Simulation summary

formula	case	method	remark	log10[k_des,mol (s⁻¹)] at 250 °C	log10[k_des,mol (s⁻¹)] at 400 °C
amorphous SiO2 with 4.1 OH per 100 Å² of surface	WF6 adsorbed on a full inhibitor layer of acetic acid (bound by AcOH + OH* → C2H3O2* + H2O; 3.4 per nm²), A = 1.45 nm² per cell	transition-state theory on optB88-vdW//r2SCAN+rVV10	not checked against measurements; one patch of a glass that a learned potential made; the slab has a lower form; with estimated vibrations	11.9	12.8